Simulation summary

Calculations on GdScO3 (P63/mmc) with MACE-MPA-0 (machine-learned potential) yield a lowest optical phonon at the zone centre (negative if imaginary) of 68.21 cm⁻¹.
Calculations on MnFe2Pt9 (P4/mmm) with PBEsol (remark: not the ground state) yield a lowest optical phonon at the zone centre (negative if imaginary) of 65.13 cm⁻¹.
Calculations on scheelite LuNbO4 (I41/a) with r2SCAN+D3(BJ) yield a lowest optical phonon at the zone centre (negative if imaginary) of 106.7 cm⁻¹, a mean electronic relative permittivity of 4.618, a long-wavelength refractive index (mean over directions) of 2.149 and a birefringence (extraordinary less ordinary index) of -0.076.
With PET-OMat-S (machine-learned potential), we obtain for Sc2Cu (I4/mmm) a lowest optical phonon at the zone centre (negative if imaginary) of 144.1 cm⁻¹.
With MACE-MPA-0 (machine-learned potential), we obtain for Ru3CuCo3 (R3m) a lowest optical phonon at the zone centre (negative if imaginary) of 56.10 cm⁻¹.
Calculations on Ag2PtI3Br (Amm2) with PET-OMat-S (machine-learned potential) yield a lowest optical phonon at the zone centre (negative if imaginary) of -53.71 cm⁻¹.
With PET-OMat-S (machine-learned potential), we obtain for copper zinc germanium selenide (Pmn21) a lowest optical phonon at the zone centre (negative if imaginary) of 45.85 cm⁻¹.
With PBEsol, we obtain for SrCuSeF (P4/nmm) a lowest optical phonon at the zone centre (negative if imaginary) of 49.54 cm⁻¹.
With PET-OMat-S (machine-learned potential), we obtain for V4Mn5 (I4/mmm) a lowest optical phonon at the zone centre (negative if imaginary) of 158.3 cm⁻¹.
With PBEsol, we obtain for ZnSnP14 (Pnma) (uniaxial [010] strain of -3%) a lowest optical phonon at the zone centre (negative if imaginary) of 34.22 cm⁻¹.
Calculations on RbKBrI (P4/mmm) with PBEsol yield a lowest optical phonon at the zone centre (negative if imaginary) of 27.79 cm⁻¹, a mean electronic relative permittivity of 2.749, a long-wavelength refractive index (mean over directions) of 1.658 and a birefringence (extraordinary less ordinary index) of -0.001.
With PET-OMat-S (machine-learned potential), we obtain for AgIrPt4Al8 (P2/m) a lowest optical phonon at the zone centre (negative if imaginary) of 72.46 cm⁻¹.
With PBEsol, we obtain for MgCo2O3 (Cmmm) a lowest optical phonon at the zone centre (negative if imaginary) of -147.9 cm⁻¹.
Calculations on MgTiAg4 (Cmmm) with HSE12 yield a lowest optical phonon at the zone centre (negative if imaginary) of 31.62 cm⁻¹.
Calculations on CaNi2AlAs (I-4m2) with MACE-MPA-0 (machine-learned potential) yield a lowest optical phonon at the zone centre (negative if imaginary) of 116.3 cm⁻¹.
Calculations on YHfFe2CGe2 (Cm) with PET-OMat-S (machine-learned potential) yield a lowest optical phonon at the zone centre (negative if imaginary) of 96.65 cm⁻¹.
Calculations on RhNi3Al4 (P4/mmm) with HSE06 yield a lowest optical phonon at the zone centre (negative if imaginary) of 135.1 cm⁻¹.
With SevenNet-l3i5+D3(BJ) (machine-learned potential), we obtain for C6H9InF3NO (P21/c) a lowest optical phonon at the zone centre (negative if imaginary) of 29.20 cm⁻¹.
With PBEsol, we obtain for AgAu2Pb (Cmc21) a lowest optical phonon at the zone centre (negative if imaginary) of 31.58 cm⁻¹.
With r2SCAN, we obtain for TaWN2 (P-6m2) ((0001)-plane biaxial strain: -3.6%) a lowest optical phonon at the zone centre (negative if imaginary) of 139.4 cm⁻¹.
Calculations on MoPtTi (Cmmm) with SevenNet-l3i5 (machine-learned potential) (remark: doubtful: it relaxed to a cell whose proportions differ from the given one's by over 8%) yield a lowest optical phonon at the zone centre (negative if imaginary) of 72.08 cm⁻¹.
Calculations on HfMn4Zn (F-43m) with PET-OMat-S (machine-learned potential) yield a lowest optical phonon at the zone centre (negative if imaginary) of 114.5 cm⁻¹.
With LDA, we obtain for Ir2CdGa (Fm-3m) a lowest optical phonon at the zone centre (negative if imaginary) of 125.2 cm⁻¹.
Calculations on C5FeO5 (C2/c) with rVV10 yield a lowest optical phonon at the zone centre (negative if imaginary) of 33.73 cm⁻¹.